DFT results

Formula	Method	Remark	Thermochemical onset at 0 K [eV]
the gas-phase ion-pair formation e⁻ + TaOCl3 → TaOCl2⁺ + Cl⁻ + e⁻	PBE0-D3(BJ)//ωB97X-D3(BJ)	not checked against measurements	9.98
dissociative ionization of gas-phase CH2FI by electron impact to give CH2I⁺ + F + 2e⁻	r2SCAN-D4//ωB97X-D3(BJ)	-	12.99